An O atom (bonded to 2 In and 2 Zn; 2.51 Å from the defect) at an O vacancy with one H 2.9 Å away (charge -1; as H on metal; the missing O was bonded to 2 In, 1 Ga and 1 Zn; the metals nearest to the vacant site are In at 1.4 Å, Ga at 1.7 Å, In at 2.5 Å, Zn at 2.5 Å and In at 3.6 Å) in amorphous In-Ga-Zn-O (In:Ga:Zn = 3:1:1) was studied in r2SCAN (remark: not checked against measurements; a learned potential made the glass; metals trap two of the electrons, and in HSE06 such forms are almost never as stable as charge +1; without the cell's charged background, about 0.2 eV higher per unit of positive charge; with the core hole its sign may differ), where its O 1s binding energy shift in the initial-state approximation, relative to the O mean in the pristine film equals -0.07 eV and its defect-induced initial-state shift in the O 1s binding energy of the same atom equals -0.07 eV. Within rev-vdW-DF2//r2SCAN+rVV10, the etch step (*Ge)2GeBr2 + Br(g) → (*Ge)GeBr3 + *Ge• (Br• breaking the Ge-Ge back bond; once the site has reacted with 1 HBr) on Ge(100)-(2×1) passivated with one H per dimer atom (two per dimer) (A = 1.28 nm² per surface cell) (remark: not checked against measurements; the path was followed in a higher electronic state; without the halogen atom's spin-orbit coupling) is found to have a ΔE_rxn (separated reactants → product) of -1.42 eV. the transition state in the aqueous cleavage of the Ge-H bond of Ge(GeH3)(SiH3)2-H (a cluster model of SiGe) by HF (3 further explicit waters, etchant at 1 mol/L, direct path with no adduct; at this point: Ge-F forms, Ge-H breaks and H transfer) was studied in B3LYP-D4/C-PCM, where its Ge–H_LG distance (LG: leaving group) equals 1.786 Å, its imaginary frequency (absolute value) equals 1073 cm^-1, its bond-forming Ge–F distance equals 2.131 Å and its angle between the incoming and leaving groups at the reaction center equals 176 deg. An ordered monolayer of the silanetriol C4H12O3Si (O-H* + R-Si(OH)3 → O-Si(OH)2R* + H2O, R = butyl) on hydroxylated rutile SnO2(110), with 4.7 terminal OH and 4.7 bridging OH per nm² (4.66 molecules per nm², 2 per cell) was studied in rev-vdW-DF2 (remark: this kind of calculation missed its lab check; sensitive to the slab's thickness; the silanes aren't cross-linked; includes a rearrangement of the surface), where its d_SAM (top uncoated-surface atom to top adsorbate atom, excl. H) equals 6.3 Å. Within HSE06, an aluminum–scandium defect pair (Al_Zr–Sc_Zr) in baddeleyite (zirconium(IV) oxide) (charge -1, spin 1/2, about C1 symmetry, nucleus: Zr with 7 O at 2.05 to 2.31 Å, 2.31 Å from the atom with the most spin) (remark: this charge is never the stable one; the isotropic part lacks core polarization) is found to have a ⁹¹Zr dipolar hyperfine term T (A∥ = a_iso + 2T) of 0.59 MHz. Within PBEsol, AlN (wurtzite), Zn content 8.33% and Zr content 8.33% of cation sites ((0001) film, εxx = εyy = -3%, single SQS cell (Al40Zn4Zr4N48), lowest unconstrained switching pathway found, 48 f.u. switched) (remark: not checked against measurements) is found to have an energy barrier for polarization reversal of 95.9 meV per formula unit. The etch step O2(g) → 2 O (each on 1 Ti) (O2 breaking its O-O bond) on clean TiN(100) (A = 1.16 nm² per surface cell) was studied in r2SCAN+rVV10, where its ZPE correction to the activation energy from the adsorbed state equals -0.05 eV, its ZPE correction to ETS (referenced to separated reactants) equals 0.01 eV, its ZPE correction to the adsorption energy before reaction equals 0.06 eV and its reaction ZPE change, ΔZPE_rxn (product minus separated reactants) equals 0.06 eV. Within r2SCAN, a gallium vacancy near the interface of HfO2 with the (0001) surface of GaN (interface 2: N-polar GaN(000-1) against HfO2, site 1.6 Å into GaN with 4 N neighbours) (remark: one site in one model; includes a wider rearrangement of the stack; not converged with the cell's size; the same calculation in HSE06 missed its lab check) is found to have a +2/+1 CTL relative to the GaN VBM of 0.95 eV, a +1/0 CTL relative to the GaN VBM of 1.34 eV, a 0/-1 CTL relative to the GaN VBM of 1.84 eV and a -1/-3 CTL relative to the GaN VBM of 1.76 eV.